Calculated properties

rev-vdW-DF2 run on unmodified HfO2(001) in the monoclinic phase, ordered monolayer of the phosphonic acid C10H6F17O3P (R-PO(OH)2 → RPO3H* + H*, R = 1H,1H,2H,2H-perfluorodecyl, H* on a surface anion), 1.9 molecules per nm², 1 per cell (remark: not checked against measurements; protons moved, so the layer isn't quite the equation's product; includes a rearrangement of the surface; the reference surface relaxed to a lower form) finished: per-molecule reaction energy ΔEr (from the uncoated surface and gaseous reactant, ΔEr < 0 favorable) = -4.81 eV, area-normalised energy of reaction between the uncoated substrate and the vapour (negative when exothermic) = -9.1 eV/nm²
optB88-vdW//rev-vdW-DF2 run on CHC(CH)N(ads) on Mo(111) (remark: the same calculation in rev-vdW-DF2 missed its lab check) finished: formation energy relative to CH4(g), NH3(g) and H2(g) = 2.31 eV
CCSD(T)//ωB97X-D3(BJ) run on gaseous TiO(OH), name: hydroxooxotitanium (remark: not checked against measurements; a ground state's spin is unsure) finished: EA (adiabatic) = 1.19 eV
PBEsol on rescaled r2SCAN geometries run on tantalum trialuminide (TaAl3) in I4/mmm, (100) cleavage, D022 structure, cut between atomic planes 1.92 Å apart, with Ta and Al outermost on both sides (remark: not checked against measurements) finished: work of cleavage into two relaxed (1×1) surfaces = 4.30 J m-2, rigid decohesion energy (sum over both surfaces, no relaxation) = 4.42 J m-2, peak cohesive stress in unrelaxed cleavage, approximated by the stress at r2SCAN's peak-stress opening = 30.1 GPa
transition-state theory on optB88-vdW//r2SCAN+rVV10 (no better than guessing on published processes) run on clean TiN(100) vs. a-SiO2 with 4.1 OH/nm², initial uptake of bis(tert-butylimido)bis(dimethylamido)molybdenum after the inhibitor aniline (100 Pa; a full layer wherever it stays), precursor at 10 Pa (remark: r2SCAN+rVV10 missed its lab check on sticking probabilities; first steps on ideal surfaces, not a film's selectivity; one patch of a glass that a learned potential made; the slab has a lower form; this approach missed its lab check on selectivity; uptake on SiO2 may be too high; uptake on TiN(100) may be too low) finished: log₁₀(r(TiN(100))/r(SiO2)), T = 150 °C = -66.1, log₁₀(r(TiN(100))/r(SiO2)), T = 250 °C = -55.6, log₁₀(r(TiN(100))/r(SiO2)), T = 350 °C = -48.4
PBEsol + Boltzmann transport with a constant mean free path run on C1 Ru3 Sc1 in Pm-3m, r2SCAN structure (remark: the same calculation in r2SCAN missed its lab check) finished: ordinary Hall coefficient R0 in the weak-field limit at 295 K (negative for electron-like carriers) = 3.06 ×10⁻¹⁰ m³/C
LC-ωPBE-D3(BJ)/SMD//B3LYP-D4 with no outer waters run on the aqueous conversion of [Cu(C7H4O3)(H2O)4] (octahedral, doublet, ligand bound by 1 carboxyl O and 1 phenolic O) to [Cu(C7H4O3)(H2O)3] (square pyramidal, doublet, ligand bound by 1 carboxyl O and 1 phenolic O), balanced by liquid water; ligand, in any protonation state: salicylate (remark: not checked against measurements) finished: standard Gibbs energy change (ΔG°, 25 °C) = -10.1 kJ mol⁻¹
transition-state theory on r2SCAN+rVV10 run on amorphous Si3N4 with 4.3 NH2 and 4.3 NH per 100 Å² of surface, reaction N-H* + Ru(cymene)(chd) → N-Ru(cymene)(chd·H)* (Ru(cymene)(chd) = (1,3-cyclohexadiene)(p-cymene)ruthenium) at a full inhibitor layer of acetic acid (bound by AcOH + NH2* → C2H3O2* + NH3; 4.3 per nm²), 1.16 nm² cell, gas at 10 Pa (remark: not checked against measurements; a spectator ligand has slipped on or left its metal; its edge-sharing tetrahedra may be unusually reactive; one patch of a glass that a learned potential made; the product can fall back, so it assumes a further step that takes 1 s; the slab has a lower form; with estimated vibrations) finished: log10 of the net rate per site in s⁻¹ at 150 °C, ignoring competing reactions = -27.6, log10 of the net rate per site in s⁻¹ at 250 °C, ignoring competing reactions = -25.2, log10 of the net rate per site in s⁻¹ at 350 °C, ignoring competing reactions = -23.6
r2SCAN+rVV10 run on P6_3mc GaN, (0001) film at -1% biaxial strain finished: crystallographic density = 6.244 g/cc, effective polar phonon frequency perpendicular to c = 572 cm-1, ω_eff,∥ of the polar phonons (∥ c) = 545 cm-1
RPBE run on Fe5 cluster on W(110), unreacted with the surface (remark: the same calculation in r2SCAN+rVV10 missed its lab check) finished: energy of the heaped or upright form less the flat-lying form = 1.05 eV
ωB97X-D3(BJ) run on product complex of the gas-phase reaction Hf(CH3O)(MeCp)2(CH3) + HOSiH2OSiH2OH → Hf(OSiH2OSiH2OH)(CH3O)(MeCp)(CH3) + MeCpH, singlet; second reactant: a molecular model of a pair of neighbouring silanols; surface modeled: silica; MeCpH: 1-methylcyclopentadiene finished: H-C internuclear distance for the bond formed in going from reactants to products = 1.10 Å, Mayer bond order of the H–C bond formed in the reaction = 0.90
HSE06 on r2SCAN geometries run on amorphous form of InGaZnO4, Zn atom (bonded to 5 O at 1.97 to 2.29 Å), defect-free, quenched sample 4 (remark: such values missed their lab check; a learned potential made the glass) finished: ⁶⁷Zn NQCC (C_Q) = -24.5 MHz
rev-vdW-DF2 run on single Cu adatom on α-cristobalite SiO2(101) with 4.9 F per nm², unreacted with the surface (remark: the same calculation in r2SCAN+rVV10 missed its lab check) finished: adatom adsorption energy vs. free atom, sign chosen so that positive means bound = 0.14 eV
r2SCAN+rVV10 run on free-standing monolayer 1T-TiS2 with one S vacancy in the upper face, in a periodic sheet of 47 atoms finished: work function (upper face) = 5.68 eV
scalar-relativistic r2SCAN run on two-atom system of uncharged F and Nb in free space, lowest electronic state found finished: energy of the second-lowest electron configuration found relative to the lowest at r = 1.3 Å = 0.53 eV, energy of the second-lowest electron configuration found relative to the lowest at r = 1.4 Å = 0.21 eV, energy of the second-lowest electron configuration found relative to the lowest at r = 1.5 Å = 0.14 eV, energy of the second-lowest electron configuration found relative to the lowest at r = 1.6 Å = 0.45 eV
ωB97M-V/SMD//B3LYP-D4 run on aqueous cleavage of the Si-O bond of C6H18O3Si3 (SMILES C[Si]1(C)O[Si](C)(C)[O:2][Si:1](C)(C)O1, between its mapped atoms) by water, 3 further explicit waters, in pure water, direct path with no adduct (remark: this method missed its lab check) finished: effective activation Gibbs energy at 25 °C (maximum rise above the lowest preceding minimum, reactants included) = 142.4 kJ mol⁻¹, base-10 logarithm of the per-bond Eyring rate (s⁻¹) in neat water at 25 °C = -12.2